First-principles data

- hydroxylated monoclinic ZrO2(-111) with 4.5 bridging OH per nm², ordered monolayer of the aminosilane C8H21NSi (O-H* + R-SiMe2(NMe2) → O-SiMe2R* + HNMe2, R = butyl), 2.25 molecules per nm², 1 per cell: BEEF-vdW on rev-vdW-DF2 geometries (remark: not checked against measurements; includes a rearrangement of the surface) per-molecule reaction energy ΔE_r (from the uncoated surface and gaseous reactant, ΔE_r < 0 favorable) -1.03 eV
- monoclinic HfO2 (#14), Bi_{Hf} center, charge 0, spin 1/2, about C1 symmetry, nucleus: O with 3 Hf at 2.15 to 2.23 Å and 1 Bi at 2.29 Å, 2.29 Å from the atom with the most spin: HSE06 (remark: this charge is never the stable one) l = 1 component of the spin population in the atom's PAW sphere 0.075 electrons
- amorphous indium gallium zinc oxide with an atomic ratio of In:Ga:Zn = 2:1:2, O atom (bonded to 1 In and 3 Zn; 2.99 Å from the defect) at an O vacancy with one H 2.9 Å away (charge -1; as H on metal; the missing O was bonded to 2 Ga and 1 Zn; the metals nearest to the vacant site are In at 2.1 Å, In at 2.1 Å, Zn at 2.2 Å, Zn at 3.3 Å and Ga at 3.4 Å): r²SCAN (remark: not checked against measurements; a learned potential made the glass; it may ionize in a larger cell; metals trap two of the electrons, and in HSE06 such forms are almost never as stable as charge +1; includes a lasting rearrangement of the glass; without the cell's charged background, about 0.2 eV higher per unit of positive charge; with the core hole its sign may differ) O 1s XPS binding energy shift (initial-state approximation) referenced to the mean of all O sites in the defect-free film 0.04 eV, O 1s binding energy shift in the initial-state approximation, relative to the same atom without the defect 0.31 eV
- a-As2Se3, reaction As-As + H2 → As-H + H-As of one molecule with one As-As bond, at one 2.54 Å bond picked for a low transition state, with the attacked As bonded to 2 Se and 1 As, and the leaving As to 2 Se and 1 As at angles of 84° and 99° to the bond: transition-state theory on r2SCAN+rVV10 (remark: not checked against measurements; a learned potential made the glass; other bonds change too; may be several orders of magnitude too high; rough, as the saddle's unstable mode wasn't resolved; the gap nearly closes, so one determinant may be unreliable; no tunnelling or back reaction) base-10 logarithm of the unimolecular rate constant in s⁻¹ for reaction of the pre-reactive complex at 25 °C -20.0, log10 per-bond rate (s⁻¹, equilibrated with 1 bar of gas, 25 °C) -25.1